DFT results

| Formula | System | Theory | Minimum Al–Ru bond length [Å] | d_max(Al–Ru) [Å] | Minimum bond distance r_min(Al–Al) [Å] | Largest bonded Al–Al distance [Å] | r(Al_surf–C_ads) [Å] | r(Al_surf–Ru_ads) [Å] |
|---|---|---|---|---|---|---|---|---|
| bare (110) face of RuAl | surface Al atom (bonded to 6 Ru and 3 Al, and to C and Ru of the adsorbate; level with the adsorbate-free surface's top heavy atom) beside intact adsorbed tricarbonyl(1,3-cyclohexadiene)ruthenium, at a coverage of 1.00/nm² | r2SCAN+rVV10 | 2.50 | 2.72 | 2.91 | 3.01 | 2.31 | 2.64 |